DFT results

inverse spinel Zn2SnO4 [No. 74], temperature: 300, carriers: electrons, doping: 19 | DFT (r2SCAN) | n-type power factor anisotropy at 300 K (AMSET, best-axis peak over worst-axis value at the same doping) 1.1 | maximum figure of merit zT under electron doping at 300 K using an assumed lattice thermal conductivity 0.09 | conduction-band deformation potential 5.8 eV | ε∞ (AMSET input) 4.1 | static permittivity entered in the AMSET transport calculation 10.9 | polar phonon effective energy ħω_eff 64 meV
Cd2SnGeP4 [No. 82], temperature: 300, carriers: electrons, doping: 19 | DFT (r2SCAN) | n-type power factor anisotropy at 300 K (AMSET, best-axis peak over worst-axis value at the same doping) 1.0 | maximum figure of merit zT under electron doping at 300 K using an assumed lattice thermal conductivity 0.25 | conduction-band deformation potential 6.9 eV | ε∞ (AMSET input) 10.8 | static permittivity entered in the AMSET transport calculation 13.4
Cd4ZnS5 [I-4], temperature: 300, carriers: electrons, doping: 19 | DFT (r2SCAN) | n-type power factor anisotropy at 300 K (AMSET, best-axis peak over worst-axis value at the same doping) 1.0 | maximum figure of merit zT under electron doping at 300 K using an assumed lattice thermal conductivity 0.12 | conduction-band deformation potential 4.3 eV | ε∞ (AMSET input) 5.5 | static permittivity entered in the AMSET transport calculation 9.1 | polar phonon effective energy ħω_eff 37 meV
Sb3AsS6 [No. 26], temperature: 300, carriers: electrons, doping: 19 | DFT (r2SCAN) | n-type power factor anisotropy at 300 K (AMSET, best-axis peak over worst-axis value at the same doping) 8.7 | maximum figure of merit zT under electron doping at 300 K using an assumed lattice thermal conductivity 0.16 | conduction-band deformation potential 2.9 eV | ε∞ (AMSET input) 11.5
ordered Hf0.5Ti0.5O2 [No. 2], temperature: 300, carriers: electrons, doping: 19 | DFT (r2SCAN) | n-type power factor anisotropy at 300 K (AMSET, best-axis peak over worst-axis value at the same doping) 1.8 | maximum figure of merit zT under electron doping at 300 K using an assumed lattice thermal conductivity 0.32 | conduction-band deformation potential 1.2 eV | ε∞ (AMSET input) 5.3 | static permittivity entered in the AMSET transport calculation 24.3 | polar phonon effective energy ħω_eff 75 meV